First-principles data

Sn4Se5S3 (space group Cm)
functional: PBE+D3(BJ)
volume: 24.5 Å³ per atom

RbScO<sub>2</sub> (space group No. 194), biaxially strained by -4.5% in the (0001) plane
functional: r2SCAN+rVV10
calculated widest gap near the Fermi level: 3.926 eV
calculated gap between filled and empty levels: 3.926 eV

aluminum tantalate (001) surface (space group No. 12), d<sub>slab</sub> = 18.6 Å
functional: PBE
calculated smallest direct gap: 3.975 eV

ordered MoSe<sub>0.25</sub>S<sub>0.75</sub>Te, two-dimensional structure
functional: PET-OMat-S (machine-learned potential)
remark: doubtful: the cell and its end members may not have kept one structure
energy of mixing from MoSeTe and MoSTe as such sheets: -1.263 meV/atom

ordered Sn<sub>0.4</sub>Si<sub>0.1</sub>Ge<sub>0.5</sub> (space group No. 44), antimony at the tin position (site 2 of 4), 5% Sb-doped
functional: TPSS
density of states within about 0.4 eV of the Fermi level: 0.122 states/eV per atom

rock-salt ZrN (space group Fm-3m), Nb substituting for Zr, 6.25% Nb
functional: PBE
density of states within about 0.4 eV of the Fermi level: 0.325 states/eV per atom

indium (100) surface (space group No. 139), d<sub>slab</sub> = 8.4 Å
functional: LDA
remark: doubtful
density of states within about 0.2 eV of the Fermi level: 0.373 states/eV per atom

A15 Nb<sub>3</sub>Ga (space group No. 223)
functional: LDA
density of states within about 0.4 eV of the Fermi level: 1.247 states/eV per atom

calcium fluoride, (111)-oriented slab, approximately 13 Å thick
functional: PBE
ionization potential: 8.05 eV

GeSSe, arsenic at the selenium position in a sheet, 1 out of 12
functional: SevenNet-l3i5 (machine-learned potential)
substitution energy: 0.73 eV

Ga7AlP8 (space group P3m1), neutral Al-on-P antisite (site 1 of 8), 48-atom cell
functional: PBEsol
mean outward shift of the defect site's first shell of neighbours: 0.102 Å
largest shift of a host atom: 0.144 Å

LiFeP (space group No. 129)
functional: PBE
density of states within about 0.2 eV of the Fermi level: 0.515 states/eV per atom

InGa<sub>4</sub>AlSb<sub>6</sub> (space group No. 6)
functional: LDA
mean distance from In to its 4 nearest neighbours: 2.753 Å
mean distance from Ga to its 4 nearest neighbours: 2.636 Å

TaMo<sub>4</sub> (010) surface (space group No. 69), d<sub>slab</sub> = 4.5 Å
functional: PBE
work function: 4.53 eV

chromium disilicide (space group No. 139)
functional: SevenNet-l3i5 (machine-learned potential)
energy of formation: -0.41 eV per atom
lab value: CrSi2 (P6222): formation enthalpy = -77.3 kJ/mol, or -0.267 eV/atom (298 K)

Si<sub>2</sub>GeN<sub>4</sub> (010) surface (space group No. 11), d<sub>slab</sub> = 7.4 Å
functional: PBE
remark: doubtful: it includes the strain energy of another functional's geometry
surface energy: 2.44 J/m²

titanium orthosilicate (space group No. 109)
functional: rigid-ion Morse (force field)
lowest optical phonon at the zone centre (negative if imaginary): -48.74 cm⁻¹

ordered ZnSe<sub>0.8</sub>Te<sub>0.2</sub> (space group No. 119)
functional: SevenNet-l3i5 (machine-learned potential)
energy of formation: -0.66 eV per atom

MnZn (space group No. 221), neutral manganese antisite on the zinc site, 32 atoms/cell
functional: WC
density of states within about 0.4 eV of the Fermi level: 0.664 states/eV per atom
spin polarisation near the Fermi level: -17.32 %
net spin moment of the cell: 45.92 μB
largest spin moment on one atom: 2.885 μB

Ni<sub>3</sub>Pd, (111)-oriented slab, approximately 8 Å thick
functional: r²SCAN
calculated band gap: 0.00 eV

rhombohedral bismuth triiodide, two-dimensional structure, 1-layer-thick film
functional: r2SCAN+D3(BJ)
electron affinity: 3.84 eV

LaYNb<sub>2</sub>O<sub>8</sub> (space group No. 5)
functional: LDA
density: 6.058 g/cm³
mean distance to the nearest neighbour: 1.937 Å
lattice constant a: 7.055 Å
lattice constant b: 11.00 Å
lattice constant c: 5.057 Å
β of the conventional cell: 130.9 °

ordered Mg<sub>0.5</sub>Zn<sub>0.5</sub>O (space group No. 115), gold at the magnesium position, 25% Au-doped
functional: WC
remark: doubtful: the moment doesn't fit the electron count, so bands are partly filled on this k-mesh
net spin moment of the cell: 0.783 μB
largest spin moment on one atom: 0.273 μB

rock-salt ScN (space group Fm-3m), (110) surface, 7.9 Å film
functional: RPBE
remark: doubtful: it includes the strain energy of another functional's geometry
surface energy: 2.74 J/m²

molybdenum trioxide-II (space group No. 11), fluorine at the oxygen position (site 2 of 3), 4.17% F-doped
functional: r2SCAN+rVV10
lattice constant a: 3.736 Å
lattice constant b: 3.760 Å
lattice constant c: 7.277 Å
mean distance from the doped site to its 2 nearest neighbours: 2.042 Å
change in volume per atom: -0.270 %

Si<sub>3</sub>C (space group No. 115), phosphorus at the silicon position (next to 4 Si), 16.7% P-doped, under +1.2% (001) epitaxial strain
functional: r²SCAN
density of states within about 0.4 eV of the Fermi level: 0.217 states/eV per atom

cobalt titanate (space group No. 148)
functional: PBEsol
lattice constant a: 4.986 Å
lattice constant c: 13.80 Å
density: 5.189 g/cm³
mean distance to the nearest neighbour: 1.902 Å
mean distance from Co to its 6 nearest neighbours: 2.054 Å
lab value: a = 5.066, c = 13.918 Å (ilmenite type, 298 K, X-ray diffraction), density = 4.986 g/cm³ (X-ray)

Pd<sub>5</sub>CdAs (space group No. 123), neutral palladium antisite on the cadmium site, 28 atoms/cell
functional: r²SCAN
density of states within about 0.4 eV of the Fermi level: 0.447 states/eV per atom

LiCu2P2 (space group I4/mmm), neutral Cu-on-P antisite, 25-atom cell
functional: PBE
mean outward shift of the defect site's first shell of neighbours: 0.089 Å
largest shift of a host atom: 0.165 Å

hexagonal-diamond germanium (0001) surface (space group No. 194), 10.1 Å layer with hydrogen surface passivation
functional: PBEsol
surface energy relative to the bulk and H2 molecules: 0.300 J/m²

CaBe<sub>2</sub>Ge<sub>2</sub> (100) surface (space group No. 129), d<sub>slab</sub> = 4.0 Å
functional: PBE
surface energy: 0.87 J/m²

TaW<sub>2</sub>Si<sub>6</sub> (space group No. 12)
functional: rVV10
density of states within about 0.4 eV of the Fermi level: 0.227 states/eV per atom